Simulation summary

crystal  system  functional  remark  result
dried amorphous SiO2, with strained, exposed Si and 1.4 free OH per nm²  C atom (bonded to 3 H and N; C-N 1.50 Å) of intact adsorbed Hf(NEtMe)4, coverage 0.69 per nm²  HSE06 ΔSCF on r2SCAN+rVV10 geometries  not checked against measurements; one small patch, and a learned potential made the glass; the surface is metastable, as it has a lower form; at best metastable, as a reacted form is lower  C 1s binding energy shift vs. C bound to 3 H and N in gaseous TEMAH 0.73 eV
bare Mo(110) surface  C atom (bonded to 3 H and Pt, and to Mo of the surface) of intact adsorbed Pt(MeCp)Me3, adsorbed at an areal density of 0.89/nm²  RPBE ΔSCF on r2SCAN+rVV10 geometries  not checked against measurements; partly dissociated, with a bond stretched by over 18%  C 1s BE shift (adsorbate-free surface WF added, ref. C bonded to 3 H and Pt in MeCpPtMe3 gas) -1.05 eV
(1̄11)-oriented monoclinic HfO₂ after surface hydroxylation (2.3 × 10¹⁴ terminal and 2.3 × 10¹⁴ bridging OH groups/cm²)  C atom (in C7H11HfN; bonded to H, 2 C and Hf; one of 5 alike) of the adsorbed product of the step O-H* + O-Hf(C5H5)(NMe2)2* → (O)2Hf(C5H5)(NMe2)* + HNMe2 (earlier: HfCp(NMe2)3 binds at O-H and loses NMe2 as HNMe2), adsorbed at an areal density of 0.76/nm²  PBEsol ΔSCF on r2SCAN+rVV10 geometries  not checked against measurements; the product may have lower forms  C 1s CLS (zero at C attached to H, 2 C and Hf in gas-phase Hf(C5H5)(NMe2)3) -0.43 eV
bare Ru(0001)  C atom (bonded to O and 2 C, and to Ru of the surface; C-O 1.42 Å, C-C 1.44 to 1.50 Å, C-surface Ru 2.11 Å) of intact adsorbed hexafluoroacetylacetone (enol), coverage 0.99 per nm²  RPBE ΔSCF on r2SCAN+rVV10 geometries  not checked against measurements  core-level C 1s binding-energy shift (relative to C bonded to O and 2 C in gaseous Hhfac, 1.31, 1.36 and 1.52 Å from its heavy neighbours, after adding the adsorbate-free surface's work function) -3.30 eV
(NH₂ + H)/Si(100)-(2×1) (one pair per dimer, all NH₂ on one side of the row)  C atom (in C5H8O2; bonded to O and 2 C, and to Si of the surface) of reacted acetylacetone (enol) (inserted into a surface Si-Si bond), adsorbed at an areal density of 0.85/nm²  r2SCAN ΔSCF on r2SCAN+rVV10 geometries  not checked against measurements; other products may be lower  C 1s core-level shift relative to C bonded to O and 2 C in gas-phase Hacac (heavy-atom neighbors at 1.25, 1.43 and 1.50 Å) -2.61 eV; initial-state part of the C 1s shift (relative to C bonded to O and 2 C in gaseous Hacac, 1.25, 1.43 and 1.50 Å from its heavy neighbours) -0.43 eV; final-state (screening) part of the C 1s shift (relative to C bonded to O and 2 C in gaseous Hacac, 1.25, 1.43 and 1.50 Å from its heavy neighbours) -2.18 eV